compound	symmetry	functional	remark	result
BaO6Sr5	C2/m	DFT-PBEsol	doubtful	harmonic mean of the directional hole effective masses 1.092 m0
Cd2HgSTe2	I-4m2	rSCAN	-	volume per atom 31.8 A^3/atom